DFT results

Formula; Space group; Functional; Computed band gap [eV]
Mn4MgS4Te; I-4m2, tetragonal; HSE06; 1.50